1. methyl-terminated amorphous SiO$_{2}$ with residual OH (2.8 Si-CH$_{3}$ and 1.4 OH per nm²), a model of SiOCH, inhibitor layer of chlorotrimethylsilane (bound by SiMe3Cl + H* → SiC3H9* + HCl), A = 1.45 nm² per cell: ωB97M-V//r2SCAN+rVV10 (remark: r2SCAN+rVV10 missed its lab check on layers' densities and losses; another form might fill its gaps; one patch of a glass that a learned potential made; the slab may have a lower form; this layer may not form) saturation coverage θ$_{sat}$ (filled until no sites remain or further molecules gain over 0.5 eV less than the first) 0.7 molecules per nm²
2. non-crystalline HfO$_{2}$ with 6.7 surface OH groups per square nanometer, inhibitor layer of aniline (bound by aniline + OH* → C6H6N* + H2O), A = 1.19 nm² per cell: r2SCAN+rVV10 (remark: this method missed its lab check on layers' densities and losses; one patch of a glass that a learned potential made; the full layer is unfavourable at 200 °C and 100 Pa) saturation coverage θ$_{sat}$ (filled until no sites remain or further molecules gain over 0.6 eV less than the first) 4.2 molecules per nm²
3. clean TiSi$_{2}$(001) with the C54 structure, inhibitor layer of ethanol (bound by EtOH → C2H5O* + H*), A = 1.57 nm² per cell: RPBE//r2SCAN+rVV10 (remark: r2SCAN+rVV10 missed its lab check on layers' densities and losses; the slab has a lower form) saturation coverage θ$_{sat}$ (filled until no sites remain or further molecules gain over 1.2 eV less than the first) 4.5 molecules per nm²
4. pristine Pt(111), inhibitor layer of butanethiol (bound by BuSH → C4H9S* + ½ H2), A = 1.67 nm² per cell: rev-vdW-DF2//r2SCAN+rVV10 (remark: r2SCAN+rVV10 missed its lab check on layers' densities and losses) saturation coverage θ$_{sat}$ (filled until no sites remain or further molecules gain over 1.7 eV less than the first) 5.4 molecules per nm²
5. pristine Cu(111), inhibitor layer of hexamethyldisilazane (bound by SiMe3(NHSiMe3) → Si2C6H18N* + ½ H2), A = 1.48 nm² per cell: optB88-vdW//r2SCAN+rVV10 (remark: r2SCAN+rVV10 missed its lab check on layers' densities and losses; the full layer is unfavourable at 200 °C and 100 Pa; this layer may not form) saturation coverage θ$_{sat}$ (filled until no sites remain or further molecules gain over 0.5 eV less than the first) 2.7 molecules per nm²
6. pristine Ru(0001), inhibitor layer of acetone (bound by acetone → C3H5O* + ½ H2), A = 1.57 nm² per cell: r2SCAN+rVV10 (remark: this method missed its lab check on layers' densities and losses) saturation coverage θ$_{sat}$ (filled until no sites remain or further molecules gain over 1.0 eV less than the first) 4.4 molecules per nm²
7. amorphous Si$_{3}$N$_{4}$ film surface with NH$_{2}$ and NH site densities of 4.3 and 4.3 nm⁻², respectively, inhibitor layer of acetic acid (bound by AcOH + NH2* → C2H3O2* + NH3), A = 1.16 nm² per cell: HSE06-D3(BJ)//r2SCAN+rVV10 (remark: r2SCAN+rVV10 missed its lab check on layers' densities and losses; one patch of a glass that a learned potential made; the slab has a lower form) saturation coverage θ$_{sat}$ (filled until no sites remain or further molecules gain over 0.6 eV less than the first) 4.3 molecules per nm²
8. pristine Mo(110), inhibitor layer of methanethiol (bound by MeSH → CH3S* + ½ H2), A = 1.54 nm² per cell: RPBE//r2SCAN+rVV10 (remark: r2SCAN+rVV10 missed its lab check on layers' densities and losses; its electronic state is in doubt) saturation coverage θ$_{sat}$ (filled until no sites remain or further molecules gain over 2.0 eV less than the first) 6.5 molecules per nm²
9. clean TiN(100), inhibitor layer of methanesulfonic acid (bound by MeSO3H → CH3SO3* + ½ H2), A = 1.78 nm² per cell: rev-vdW-DF2//r2SCAN+rVV10 (remark: r2SCAN+rVV10 missed its lab check on layers' densities and losses) saturation coverage θ$_{sat}$ (filled until no sites remain or further molecules gain over 2.0 eV less than the first) 5.6 molecules per nm²
10. Si(100)-(2×1), with one OH and one H on each dimer, and every OH on the same side of the row, inhibitor layer of (dimethylamino)trimethylsilane (bound by SiMe3(NMe2) + H* → SiC3H9* + C2H7N), 1.18 nm² cell: ωB97M-V//r2SCAN+rVV10 (remark: r2SCAN+rVV10 missed its lab check on layers' densities and losses) saturation coverage θ$_{sat}$ (filled until no sites remain or further molecules gain over 0.5 eV less than the first) 3.4 molecules per nm²
11. pristine W(110), inhibitor layer of butyl(dimethylamino)dimethylsilane (bound by SiMe2(nBu)(NMe2) → SiC8H20N* + ½ H2), A = 1.48 nm² per cell: RPBE//r2SCAN+rVV10 (remark: r2SCAN+rVV10 missed its lab check on layers' densities and losses) saturation coverage θ$_{sat}$ (filled until no sites remain or further molecules gain over 1.5 eV less than the first) 2.0 molecules per nm²
12. Cu2O(100) with 5.6 bridging OH per nm² (a model of copper's native oxide), inhibitor layer of bis(dimethylamino)dimethylsilane (bound by SiMe2(NMe2)2 + H* → SiC4H12N* + C2H7N), 1.43 nm² cell: rev-vdW-DF2//r2SCAN+rVV10 (remark: r2SCAN+rVV10 missed its lab check on layers' densities and losses) saturation coverage θ$_{sat}$ (filled until no sites remain or further molecules gain over 0.5 eV less than the first) 1.4 molecules per nm²
13. non-crystalline Al$_{2}$O$_{3}$ with 7.2 surface OH groups per square nanometer, inhibitor layer of pyridine (bound by pyridine → pyridine*), A = 1.11 nm² per cell: r2SCAN+rVV10 (remark: this method missed its lab check on layers' densities and losses; one more molecule would fit; one patch of a glass that a learned potential made; the slab has a lower form) saturation coverage θ$_{sat}$ (filled until no sites remain or further molecules gain over 0.5 eV less than the first) 0.9 molecules per nm²
14. hydroxylated monoclinic ZrO2(-111), with 4.5 bridging OH per nm², inhibitor layer of butanal (bound by butanal + H* → C4H9O*), 1.33 nm² cell: HSE06-D3(BJ)//r2SCAN+rVV10 (remark: r2SCAN+rVV10 missed its lab check on layers' densities and losses) saturation coverage θ$_{sat}$ (filled until no sites remain or further molecules gain over 0.5 eV less than the first) 3.0 molecules per nm²
15. bare Pnma-NiSi(010) (b < a, c), inhibitor layer of (dimethylamino)trimethylsilane (bound by SiMe3(NMe2) → SiC5H14N* + ½ H2), A = 1.13 nm² per cell: rev-vdW-DF2//r2SCAN+rVV10 (remark: r2SCAN+rVV10 missed its lab check on layers' densities and losses; another form might fill its gaps; the full layer is bonded otherwise than a lone molecule; the slab has a lower form) saturation coverage θ$_{sat}$ (filled until no sites remain or further molecules gain over 0.5 eV less than the first) 0.9 molecules per nm²
16. native oxide of Co metal (wurtzite CoO(0001) model, 5.7 bridging OH groups per nm²), inhibitor layer of aniline (bound by aniline + OH* → C6H6N* + H2O), A = 1.40 nm² per cell: optB88-vdW//r2SCAN+rVV10 (remark: r2SCAN+rVV10 missed its lab check on layers' densities and losses; this method nearly closes the oxide's gap) saturation coverage θ$_{sat}$ (filled until no sites remain or further molecules gain over 0.5 eV less than the first) 4.3 molecules per nm²
17. hydroxylated rutile SnO2(110), with 4.7 terminal OH and 4.7 bridging OH per nm², inhibitor layer of (dimethylamino)trimethylsilane (bound by SiMe3(NMe2) + H* → SiC3H9* + C2H7N), A = 1.29 nm² per cell: optB88-vdW//r2SCAN+rVV10 (remark: r2SCAN+rVV10 missed its lab check on layers' densities and losses; this layer may not form) saturation coverage θ$_{sat}$ (filled until no sites remain or further molecules gain over 0.5 eV less than the first) 2.3 molecules per nm²